Ga2RhPa [Cmcm]; r²SCAN, from the Fermi surface; average plasma frequency 1.78 eV
ReSc2C2N [P6_3/mmc]; r²SCAN, from the Fermi surface; average plasma frequency 1.77 eV
calcium pernitride [I4/mmm]; r²SCAN+rVV10, from the Fermi surface; average plasma frequency 1.27 eV
V4ScC5 [R-3m]; PBEsol, from the Fermi surface; average plasma frequency 3.82 eV